Simulation summary

We ran PBEsol on HSE06 geometries on a N monovacancy in sinoite (Si2N2O) (charge -2, spin 1/2, about C1 symmetry) and found that its sum of N atomic spin populations is 0.22 electrons, its sum of O atomic spin populations is 0.12 electrons and its sum of Si atomic spin populations is 0.67 electrons.
When antisite N on the Si sublattice in β-Si3N4 in P6_3/m (charge +2, spin 1/2, about Cs symmetry) is calculated with PBEsol on HSE06 geometries, the sum of N atomic spin populations is 0.97 electrons and the sum of Si atomic spin populations is 0.03 electrons.